The potassium interstitial adjacent to a boron dopant on a silicon site in α-quartz O<sub>2</sub>Si (charge 0, C1 symmetry, local vibrational mode: the 2nd highest of 2, in a phonon gap) was studied in RPBE at r²SCAN's lattice (remark: its lab check passed, but had no case like this; the structure may be metastable in r2SCAN; may lie within the host's longitudinal optical band), where its harmonic vibrational frequency equals 876 cm⁻¹.
The band of the Ge-Cl stretch of Cl bonded to Ge (one mode per cell) at the reacting site after the step SiH2Cl2(g) → SiH2Cl* + Cl* (at neighbouring atoms of two dimers in one row (bare Ge and bare Ge)) on otherwise H-terminated Si(001)-2×1 (lateral cell size 2.4 nm²) was studied in r²SCAN+rVV10 (remark: the product may have lower forms), where its harmonic frequency equals 381 cm⁻¹ and its harmonic vibrational frequency upon H-to-D isotopic substitution equals 381 cm⁻¹.